Sc2Hf3Sb3 (scandium hafnium antimonide) (Cmcm) by r²SCAN (remark: the magnetic order is undecided) => total magnetic moment per atom 0.00 μB per atom